Calculations on a dilute Zr solute in D022 TiAl3 (I4/mmm) with DFT (r2SCAN) (remark: it replaces Ti) yield a heat of solution at saturation of 0.30 eV and a change of volume of 7.5 Å³ per solute atom.
Calculations on a dilute Si solute in Mo3S4 (R-3) with DFT (r2SCAN) (remark: it replaces S) yield a heat of solution at saturation of 2.24 eV and a change of volume of 2.2 Å³ per solute atom.
With DFT (r2SCAN), we obtain for a dilute Y solute in L12 GeMn3 (remark: it replaces Mn) a heat of solution at saturation of 2.81 eV, a change of volume of 23.8 Å³ per solute atom and a solute moment of 0.1 μB.
With DFT (r2SCAN), we obtain for a dilute Si solute in RhTe2Zr6 (P-62m) (remark: it replaces Te) a heat of solution at saturation of 0.07 eV and a change of volume of -8.0 Å³ per solute atom.
Calculations on a dilute Te solute in niobium phosphide (NbP) (I4_1md) with DFT (r2SCAN) (remark: it replaces P) yield a heat of solution at saturation of 1.43 eV and a change of volume of 10.5 Å³ per solute atom.
Calculations on a dilute Mn solute in Co2S6Ta9 (P-62m) with DFT (r2SCAN) (remark: it replaces Co) yield a heat of solution at saturation of 0.34 eV, a change of volume of 0.9 Å³ per solute atom and a solute moment of 0.6 μB.
Calculations on a dilute Si solute in AlCu3 (Pmmn) with DFT (r2SCAN) (remark: it replaces Al) yield a heat of solution at saturation of 0.11 eV and a change of volume of -1.8 Å³ per solute atom.
With DFT (r2SCAN), we obtain for a dilute La solute in MgN6Zr5 (C2/m) (remark: it replaces Mg) a heat of solution at saturation of 1.39 eV and a change of volume of 14.4 Å³ per solute atom.
Calculations on a dilute Sr solute in In2IrLa (Cmcm) with DFT (r2SCAN) (remark: it replaces La) yield a heat of solution at saturation of 0.14 eV and a change of volume of 1.3 Å³ per solute atom.
With DFT (r2SCAN), we obtain for a dilute Mg solute in Li15Pd4 (I-43d) (remark: it replaces Li) a heat of solution at saturation of 0.09 eV and a change of volume of 4.2 Å³ per solute atom.
Calculations on a dilute Fe solute in φ-Al10Mn3 with DFT (r2SCAN) (remark: it replaces Mn) yield a heat of solution at saturation of 0.03 eV, a change of volume of -2.4 Å³ per solute atom and a solute moment of 2.0 μB.
Calculations on a dilute Ca solute in WC-type molybdenum phosphide with DFT (r2SCAN) (remark: it replaces Mo) yield a heat of solution at saturation of 2.77 eV and a change of volume of 11.4 Å³ per solute atom.